Formula & Space group & System & Theory & Result \\
\hline
MgBeSn2P4 & I-4 & substitutional gallium impurity at the tin site & r2SCAN, against HSE06's band edges & donor transition level below the conduction band minimum 1.79 eV; deepest defect level measured from the nearest band edge 0.16 eV; acceptor level position above E_v 0.16 eV \\
Zn2Ga2S5 & C2 & substitutional phosphorus impurity at the sulfur site & r2SCAN+rVV10, against HSE06's band edges & donor transition level below the conduction band minimum 2.80 eV; acceptor level position above E_v 1.43 eV; deepest defect level measured from the nearest band edge 1.43 eV; acceptor PL peak energy 1.36 eV; classical energy barrier to non-radiative capture at the defect 0.78 eV \\
MgCdBe2S4 & C2221 & P on S's site & r2SCAN, against HSE06's band edges & donor transition level below the conduction band minimum 2.69 eV; deepest defect level measured from the nearest band edge 1.62 eV; acceptor level position above E_v 1.62 eV; classical energy barrier to non-radiative capture at the defect 1.88 eV; acceptor PL peak energy 1.91 eV \\
BSBr & Pca2_1 & substitutional phosphorus impurity at the sulfur site & r2SCAN+rVV10, against HSE06's band edges & donor transition level below the conduction band minimum 3.80 eV; dopant acceptor ionisation energy from the valence-band edge 1.86 eV; deepest defect level measured from the nearest band edge 1.86 eV \\
BeSiN2 & Pca21 & interstitial Cu & r2SCAN, against HSE06's band edges & donor transition level below the conduction band minimum 0.66 eV; deepest defect level measured from the nearest band edge 2.04 eV; acceptor level position above E_v 5.37 eV \\
CaZnGeO4 & Pnma & substitutional cobalt impurity at the zinc site & r2SCAN, against HSE06's band edges & donor transition level below the conduction band minimum 2.54 eV; deepest defect level measured from the nearest band edge 1.90 eV \\
NaLiTe & Pnma & substitutional antimony impurity at the tellurium site & r2SCAN+rVV10, against HSE06's band edges & donor transition level below the conduction band minimum 2.88 eV; dopant acceptor ionisation energy from the valence-band edge 1.06 eV; deepest defect level measured from the nearest band edge 1.06 eV \\
GaAlO3 & R3c & interstitial F & r2SCAN, against HSE06's band edges & donor transition level below the conduction band minimum 3.35 eV; acceptor level position above E_v 2.52 eV; deepest defect level measured from the nearest band edge 2.52 eV \\